When the reaction Ga-O + H2O → Ga-OH + H-O of one molecule with one Ga-O bond in Ga2O3 in the amorphous state (before the molecule arrives at one representative 1.82 Å Ga–O bond, attacked Ga coordinated by 4 O, leaving O by 3 Ga at 119° and 133° to that bond) is calculated with r²SCAN+rVV10 (remark: a learned potential made the glass), the Bader charge of the attacked Ga is 1.94 e and the Bader charge of the leaving O is -1.31 e. When the reaction Ga-O + HF → Ga-F + H-O of one molecule with one Ga-O bond in InGaZnO4 in the amorphous state (at one 2 Å bond picked for a low transition state, with the attacked Ga bonded to 5 O, and the leaving O to 2 Ga and 2 In at angles of 93°, 100° and 121° to the bond, before the molecule comes) is calculated with r²SCAN+rVV10 (remark: a learned potential made the glass), the Bader charge of the attacked Ga is 1.94 e and the Bader charge of the leaving O is -1.31 e.